SnGeSeTe (#31) / PBE+SOC / calculated Eg 0.18 eV
PbSrHf2O6 (#123) / PBE (remark: doubtful) / hole effective mass mh* harmonically averaged over directions 1.496 m_0